Calculated properties

| Crystal | Symmetry | Case | Functional | Remark | Energy of substitution [eV] |
|---|---|---|---|---|---|
| Au13Ag3 | Amm2 | Cu substituting for Ag (next to 2 Ag and 10 Au), 1 in 6 | HSE06 | doubtful: it includes the strain energy of another functional's geometry | 0.1 |
| GeSb₄S₇ | P2₁/m | sulfur-site chlorine (Cl_S) (site 6 of 7), 1-in-28 replacement | r²SCAN+rVV10 | doubtful | 0.1 |
| TaMoSi | P-62m | As substituting for Si (6-fold site), 1 in 9 | mBEEF | doubtful: it includes the strain energy of another functional's geometry | 0.3 |
| Hf3Ta4C7 | Cm | N substituting for C (site 6 of 7), 1 in 21 | HSE06 | doubtful: it includes the strain energy of another functional's geometry | -1.2 |